DFT results

* TiSnPtSe6 (titanium tin platinum selenide) (P312, trigonal): r²SCAN harmonic mean of the directional hole effective masses 0.594 m_e
* HfTa2Co4Ge2Si2 (Immm, orthorhombic): r²SCAN average DOS within approximately ±0.4 eV of the Fermi level 0.487 states/eV per atom, alloy formation enthalpy from the Immm parent compounds Ta3Co4Ge2Si2 and Hf3Co4Ge2Si2 -23.37 meV atom⁻¹
* Sc-Ta-Ru-Ir compound ScTaRuIr (F-43m, cubic), Ta-site Zr, 1 in 8: GGA-PBEsol substitution energy E_sub -0.88 eV
* Rh-Ni-Zn compound Rh4NiZn (C2/m, monoclinic), (100) surface, 13.0 Å film: DFT-LDA average DOS within approximately ±0.2 eV of the Fermi level 1.623 states/eV per atom
* CsAuTeSe2 (C2/c, monoclinic), (001) surface, 14.5 Å film: PBEsol+D3 E_vac − E_VBM 4.64 eV
* YAgAl (P-6m2): OFR2 average DOS within approximately ±0.2 eV of the Fermi level 0.482 states/eV per atom
* Zr2Ti4VN7 (Imm2): MACE-MPA-0 (machine-learned potential) ΔE_f -1.61 eV atom⁻¹
* CsO3Cl (R3m, rhombohedral), (11-20) surface, 12.7 Å film: r²SCAN electron affinity 0.79 eV